rev-vdW-DF2 run on C_ad on Mo₃Si(110) (Si termination), C at its most stable site, 1.5 atoms/nm² finished: largest displacement of a host atom = 0.09 Å, strain energy of the host lattice = 0.12 eV
DD-PBE0 on HSE06 geometries run on alpha-quartz silica [No. 154], Zr–vacancy complex (Zr_Si–V_O), charge +1, spin 1/2, about C1 symmetry, nucleus: O with 2 Si at 1.61 Å, 3.77 Å from the atom with the most spin (remark: this charge is never the stable one) finished: isotropic ¹⁷O hyperfine coupling a = -2.04 MHz, axial ¹⁷O hyperfine coupling b (A∥ = a + 2b) = -0.48 MHz, quadrupole coupling eQVzz/h of ¹⁷O = -5.26 MHz, net spin on the atom (in its Voronoi cell) = 0.003 electrons
HSE06 run on O vacancy with added Cl near the amorphous Al₂O₃/amorphous InGaZnO₄ interface, 0.6 Å from interface 1 on the amorphous Al₂O₃ side (remark: one site in one model) finished: net spin moment (charge state +1) = 0.00 μB, length of the Cl atom's shortest bond, to Al (charge state +1) = 2.391 Å, intrinsic atomic orbital (IAO) charge of the Cl atom (charge state +1) = -0.13 e
scalar-relativistic PBE0 run on isolated neutral Ni–Zn diatomic system, ΔE = E_pair − ΣE_atom, lowest electronic state identified (remark: not checked against measurements) finished: interaction energy (1.2 Å apart) = 34.92 eV, interaction energy (1.3 Å apart) = 21.77 eV, interaction energy (1.4 Å apart) = 13.45 eV, interaction energy (1.5 Å apart) = 8.261 eV, interaction energy (1.6 Å apart) = 5.030 eV, interaction energy (1.8 Å apart) = 1.422 eV